DFT results

r²SCAN predicts that the Li2IrIn8(113) surface (P4/mmm) has a surface energy of 0.6 J/m².
r²SCAN+D4 predicts that the zirconium(I) bromide(0001) surface (R-3m) has a surface energy of 0.1 J/m².
r²SCAN predicts that the Ba3LaAu4(214) surface (P4/mmm) has a surface energy of 0.6 J/m².
r²SCAN gives the (20-21) surface of Lu3Mn3Ga2Si (P-62m) a surface energy of 1.5 J/m².
r²SCAN predicts that the (010) surface of Li2Ti2O5 (Ccc2) has a surface energy of 0.3 J/m².
r²SCAN+rVV10 predicts that the ordered In1.5Al0.5Cl3(110) surface (Cmc21) has a surface energy of 0.1 J/m².
r²SCAN+rVV10 predicts that the (112) surface of TlSn2Se3 (Immm) has a surface energy of 0.3 J/m².
r²SCAN gives the (210) surface of GaTi8N4 (I4/m) a surface energy of 2.2 J/m².